DFT results

1. LaZn intermetallic (Pmma): r2SCAN number of 5d electrons per lanthanum atom in filled states 2.7, centre of gravity of the occupied La 5d states with respect to the Fermi energy -1.60 eV, number of 4f electrons per lanthanum atom in filled states 0.2, centre of gravity of the occupied La 4f states with respect to the Fermi energy -0.96 eV, number of 3d electrons per zinc atom in filled states 9.9, centre of gravity of the occupied Zn 3d states with respect to the Fermi energy -7.19 eV
2. C2SbSnTi4 (P-6m2): r2SCAN number of 3d electrons per titanium atom in filled states 2.9, centre of gravity of the occupied Ti 3d states with respect to the Fermi energy -2.64 eV, number of 5s electrons per tin atom in filled states 1.5, centre of gravity of the occupied Sn 5s states with respect to the Fermi energy -7.77 eV, number of 5p electrons per tin atom in filled states 2.9, centre of gravity of the occupied Sn 5p states with respect to the Fermi energy -3.48 eV
3. MgCd2UO6 (P21/c): r2SCAN number of 2p electrons per oxygen atom in filled states 4.9, occupied O 2p band center relative to the valence band maximum -2.18 eV
4. Ca2PdSi3 (calcium palladium silicide) (Fmmm): r2SCAN number of 4d electrons per palladium atom in filled states 9.4, centre of gravity of the occupied Pd 4d states with respect to the Fermi energy -3.38 eV, number of 3p electrons per silicon atom in filled states 3.3, centre of gravity of the occupied Si 3p states with respect to the Fermi energy -2.84 eV
5. NbRhGa intermetallic (P-62m): r2SCAN number of 4p electrons per gallium atom in filled states 2.3, centre of gravity of the occupied Ga 4p states with respect to the Fermi energy -3.56 eV
6. Pt2AgB (platinum silver boride) (R-3m): r2SCAN number of 5d electrons per platinum atom in filled states 8.9, centre of gravity of the occupied Pt 5d states with respect to the Fermi energy -3.62 eV, number of 4d electrons per silver atom in filled states 9.8, centre of gravity of the occupied Ag 4d states with respect to the Fermi energy -4.21 eV, number of 2p electrons per boron atom in filled states 2.5, centre of gravity of the occupied B 2p states with respect to the Fermi energy -5.67 eV
7. Hf3SnN2 (P63/mmc): r2SCAN number of 5d electrons per hafnium atom in filled states 2.7, centre of gravity of the occupied Hf 5d states with respect to the Fermi energy -3.67 eV, number of 5s electrons per tin atom in filled states 1.3, centre of gravity of the occupied Sn 5s states with respect to the Fermi energy -8.23 eV, number of 5p electrons per tin atom in filled states 2.7, centre of gravity of the occupied Sn 5p states with respect to the Fermi energy -4.08 eV
8. C14H26N2O12Zn (P-1): r2SCAN+rVV10 number of 2p electrons per nitrogen atom in filled states 3.7, occupied N 2p band center relative to the valence band maximum -4.15 eV, number of 1s electrons per hydrogen atom in filled states 0.5, occupied H 1s band center relative to the valence band maximum -6.17 eV, number of 3d electrons per zinc atom in filled states 10, occupied Zn 3d band center relative to the valence band maximum -3.60 eV
9. Hf2ZrCo4Si4 (hafnium zirconium cobalt silicide) (Immm): r2SCAN number of 5d electrons per hafnium atom in filled states 3.2, centre of gravity of the occupied Hf 5d states with respect to the Fermi energy -3.09 eV, number of 4d electrons per zirconium atom in filled states 3.3, centre of gravity of the occupied Zr 4d states with respect to the Fermi energy -2.51 eV, number of 3d electrons per cobalt atom in filled states 7.9, centre of gravity of the occupied Co 3d states with respect to the Fermi energy -2.00 eV
10. C20H22AuF6N2O6Sb (P-1): r2SCAN+rVV10 number of 5s electrons per antimony atom in filled states 0.6, occupied Sb 5s band center relative to the valence band maximum -9.74 eV, number of 5p electrons per antimony atom in filled states 0.8, occupied Sb 5p band center relative to the valence band maximum -6.62 eV, number of 2p electrons per carbon atom in filled states 2.6, occupied C 2p band center relative to the valence band maximum -5.32 eV
11. Mn2CoGe (manganese cobalt germanide) (P4/mmm): r2SCAN number of 4p electrons per germanium atom in filled states 3.4, centre of gravity of the occupied Ge 4p states with respect to the Fermi energy -4.41 eV
12. C14H18BrNO4S (P21): r2SCAN+rVV10 number of 2p electrons per carbon atom in filled states 2.8, occupied C 2p band center relative to the valence band maximum -4.13 eV, number of 1s electrons per hydrogen atom in filled states 0.7, occupied H 1s band center relative to the valence band maximum -4.45 eV, number of 2p electrons per oxygen atom in filled states 4.6, occupied O 2p band center relative to the valence band maximum -3.13 eV